Simulation summary

When orthorhombic As1 In3 P2 (space group Pmm2) is calculated with r²SCAN, the length of lattice vector a is 4.223 Å, the b-axis lattice constant is 12.67 Å and the c is 5.966 Å.

When the Vac$_\text{Ge}^{×}$ defect (site 1 of 2) in monoclinic Al2 Ge2 O7 (space group P2$_{1}$/m) (supercell size: 44 atoms, reference: pure elements) is calculated with MACE-MPA-0 (machine-learned potential), the defect formation energy is 7.36 eV.

When the Hf$_\text{Zr}$ defect in orthorhombic C6 Mo1 Si4 Zr1 (space group Pmm2) (substituted fraction x = 1/4) is calculated with OFR2 (remark: doubtful: it includes the strain energy of another functional's geometry), the energy of substitution is -0.18 eV.

Measurements on bulk MoNiP (Fe2P type, P-62m) find a band gap of 0 eV (a metal, no gap). When the (110) surface of MoNiP (space group Pnma) (9.2 Å film) is calculated with HSE06, the calculated band gap is 0.00 eV.

We ran r²SCAN on the (100) surface of CaNiAgGe (space group P4/nmm) (9.8 Å film) and found that its ⟨d$_{NN}$⟩ is 2.530 Å, its film thickness (nucleus to nucleus) is 8.430 Å and its closest atom–atom distance is 2.243 Å.

When a tetragonal Al5 Cu1 Ir4(1 1 0) slab (space group P4/mmm) (6.3 Å slab) is calculated with PBEsol, the surface formation energy is 2.04 J/m2.

When an orthorhombic Cr1 Rh1(1 0 0) slab (space group Cmmm) (8.6 Å slab) is calculated with r²SCAN, the vacuum work function is 4.77 eV.

When monoclinic Cs4 Ge3 Pb1 Sb4 (space group Cm) is calculated with PET-MAD-S 1.6+D3(BJ) (machine-learned potential), the average volume per atom is 37.4 Å³ per atom.

We ran HISS on a tetragonal Co2 Ti2 Y1(1 0 0) slab (space group I4/mmm) (4.1 Å slab) and found that its calculated band gap is 0.00 eV.

When Mo substituting for Co in C15 TaCo2 (space group Fd-3m) (1 in 16) is calculated with r²SCAN, the length of lattice vector a is 6.803 Å, the ⟨d$_{NN}$⟩ (dopant site, 6-fold coordination) is 2.459 Å and the relative change in volume per atom is 2.140 %.

When MgPd2Zn (space group P4/mmm) is calculated with PET-OMAD-S (machine-learned potential) (remark: without LO-TO splitting), the highest optical phonon frequency at Γ is 272 cm⁻¹.

When monoclinic Pb2 Se3 Tl2 (space group C2/m) is calculated with PET-MAD-S 1.6 (machine-learned potential), the average volume per atom is 32.3 Å³ per atom.

When the Vac$_\text{Co}^{×}$ defect (next to 6 Co and 6 Ir) in tetragonal Co5 Ir3 (space group I4/mmm) (supercell of 32 atoms, under iridium-rich conditions) is calculated with PBEsol, the defect formation energy is 2.17 eV.

When the Sn$_\text{Ti}$ defect in triclinic Mn1 Se4 Ti1 V1 (space group P1) (substituted fraction x = 1/4) is calculated with sX-LDA, the calculated maximum bandgap in the neighbourhood of the Fermi energy is 0.951 eV, the calculated E$_{LUMO}$ − E$_{HOMO}$ is 0.951 eV, the net spin magnetic moment per cell is 0.000 μB and the largest local spin magnetic moment μ$_{spin}$ is 4.682 μB.

When the Vac$_\text{Cd}^{×}$ defect (site 4 of 6) in monoclinic Cd3 Se1 Te2 (space group Cm) (supercell size: 36 atoms, reference: pure elements) is calculated with PBEsol (remark: doubtful), the defect formation energy is 2.63 eV.

We ran r2SCAN+SOC on the Vac$_\text{C}^{×}$ defect (site 2 of 2) in trigonal C3 Ge2 N3 Zr8 (space group P$\bar{3}$m1) (calculated in a cell of 48 atoms) and found that its density of states within about 0.4 eV of the Fermi energy is 0.339 states/eV per atom.